Calculated properties

Within DFT-r2SCAN, a Co(Si) center in sinoite (Si2N2O) (spin magnetic moments of 5 and 4 μB in charge states 0 and -1, respectively) (remark: such values missed their lab check) is found to have an emission bandwidth at 0 K for electron capture by a center of charge 0 of 0.53 eV.
The N(O)–Cu(i) center in α-Al2O3 (charge +1, spin 1/2, about C1 symmetry, nucleus: O with 4 Al at 1.92 to 2.09 Å and 1 Cu at 2.04 Å, 2.04 Å from the atom with the most spin, mean of 2 alike) was studied in r²SCAN on HSE06 geometries, where its oxygen-17 quadrupole coupling constant (QCC) equals 1.74 MHz and its spin-up minus spin-down electron count in the atom's Voronoi cell equals 0.032 electrons.